Task: estimate the DFT (r2SCAN) result for Al1 Ge1 Ru2 (Pmma).
Answer: bulk resistivity times mean free path along the axis where the product is largest 12.9 ×10⁻¹⁶ Ω m²

Q: What does r2SCAN+rVV10 give for Pt1 Rh1 Sr6 (Amm2)?
A: The bulk resistivity times mean free path along the axis where the product is largest is 48.1 ×10⁻¹⁶ Ω m².

Task: estimate the DFT (r2SCAN) result for Hf3 Zn2 (P4/mmm).
Answer: bulk resistivity times mean free path along the axis where the product is largest 75.4 ×10⁻¹⁶ Ω m²

Task: estimate the DFT (r2SCAN) result for Ca1 P2 Pd2 (P4/mmm).
Answer: bulk resistivity times mean free path along the axis where the product is largest 18.4 ×10⁻¹⁶ Ω m²

Task: estimate the DFT (r2SCAN) result for ordered HfGa₀.₅Al₀.₅ (P2₁/m).
Answer: bulk resistivity times mean free path along the axis where the product is largest 20.9 ×10⁻¹⁶ Ω m²

Q: What does DFT (r2SCAN) give for Al4 In1 La2 Zn3 (P-4m2)?
A: The bulk resistivity times mean free path along the axis where the product is largest is 35.8 ×10⁻¹⁶ Ω m².

Task: estimate the DFT (r2SCAN) result for LaY2Al9 (R-3m).
Answer: bulk resistivity times mean free path along the axis where the product is largest 24.3 ×10⁻¹⁶ Ω m²

Task: estimate the DFT (r2SCAN) result for Al2 Co2 Fe1 Ir2 Ti1 (P-4m2).
Answer: bulk resistivity times mean free path along the axis where the product is largest 55.8 ×10⁻¹⁶ Ω m² and spin polarization P of the electric current 100 %